First-principles data

r²SCAN+D3(BJ) run on Pt2TaS2Se4 (space group P3m1), uniaxial strain ∥ [11-20]: +2% finished: average DOS within approximately ±0.2 eV of the Fermi level = 0.260 states/eV per atom, energy relative to the unstrained structure = 3.303 meV atom⁻¹, σ (uniaxial, tension positive) = 2.491 GPa
MS1 run on In3Co2Mn (space group P4/mmm) finished: magnetic moment per atom = 0.88 μB/atom